Crystal; Symmetry; System; Functional; Remark; Result
CuAgCrO4; I-4; -; HSE06; -; "density ρ 4.396 g/cm^3; mean nearest-neighbor separation 1.802 angstrom; a 5.133 angstrom; cell length c 8.238 angstrom; average distance from the Cu site to its 4 nearest neighbors 2.013 angstrom"
Zr2PdCu; P4/mmm; -; PBEsol; -; atomic volume 17 Å³ per atom
HfCdGa2; P4/mmm; keeping the HfZnGa2 lattice; HSEsol; -; "density of states within about 0.2 eV of the Fermi energy 0.224 states/eV per atom; Fermi velocity averaged over the Fermi surface 10.08 10⁵ m/s"
SnPbTi2O6; Amm2; -; mBJ; doubtful; average electron effective mass 1.21 m_0
Na2Fe2OSe2; I4/mmm; moments aligned ↑↑↓↓; LDA; doubtful; relative energy ΔE (FM start = 0) -3.339 meV per Fe atom
Mg2LaSmCu4; P-6m2; uniaxial ε_[0001] = +1%, ε⊥ = 0; PBEsol; -; "spin polarization near the Fermi level 65.38 %; maximum atom-resolved spin moment 5.516 Bohr magnetons; energy relative to the unstrained structure 0.382 meV atom⁻¹; uniaxial stress (tension positive) 0.589 GPa"
Kr (krypton); R-3m; -; LDA (VWN); doubtful: it includes the strain energy of another functional's geometry; energy relative to the face-centred cubic (fcc) structure 3.80 meV atom⁻¹
Co2CuPtNi2Si6; Pm; -; LDA; -; density of states within about 0.4 eV of the Fermi energy 0.459 states/eV per atom
ScTaCo4Ga2; P-6m2; -; PBEsol; -; atomic volume 13 Å³ per atom
Zr4CuIn3; P4/mmm; -; PBEsol; -; atomic volume 20 Å³ per atom
ThBi; Imma; -; WC; -; density of states within about 0.4 eV of the Fermi energy 1.006 states/eV per atom
V4N3; R-3m; -; r2SCAN; -; "density ρ 6.131 g/cm^3; mean nearest-neighbor separation 2.002 angstrom; a 2.906 angstrom; cell length c 27.30 angstrom; mean distance between the V site and its first-shell neighbors 2.030 angstrom"
Ni3Au2AgPb2; Amm2; -; r2SCAN; -; theoretical energy band gap 0.0 eV
NaBe2Zn2P3; C2/m; R-3m order with 67% unlike pairs; HSE06; -; median optical transition energy 5.344 eV
Pt6Cu2Zn; Fmmm; -; r2SCAN; -; theoretical energy band gap 0.0 eV
BaBi4O6Br2; I4/mmm; -; optB86b-vdW; doubtful: it includes the strain energy of another functional's geometry; enthalpy of formation -1.6 eV atom⁻¹
Ir2SbAsS2; P21; [100]–[010] shear strain: +6.75%; DSH; -; theoretical energy band gap 1.7 eV
NbFeIrNi; Pmmm; spins up-up-down; PBEsol; -; magnetic moment per atom 0.2 μ_B/atom
Cu8InSn2; C2/m; -; HSE06; -; density of states within about 0.4 eV of the Fermi energy 0.215 states/eV per atom
LaTlS2; R-3m; -; HSE06@PBE; -; theoretical Eg (direct) 3.152 eV
CuCN2 (copper(II) carbodiimide); R-3m; -4.5% strain applied along the [0001] axis; PBEsol+DMFT; -; theoretical energy band gap 0.0 eV
Cu2HgGeS4; P1; -; MACE-MPA-0 (machine-learned potential); -; "transverse sound velocity vt of the polycrystalline aggregate 1.669 km/s; θD from the mean sound velocity 203.0 K"
Nb3B2; P4/mbm; uniaxial ε_[110] = +3%, ε⊥ = 0; OFR2; -; density of states within about 0.2 eV of the Fermi energy 0.278 states/eV per atom
Nb5Ni; P4/mmm; -; WC; -; theoretical energy band gap 0.0 eV